Computed values

| crystal | symmetry | method | theoretical band gap [eV] |
|---|---|---|---|
| Zn4RhNi | I4/mmm | HSE06 | 0.00 |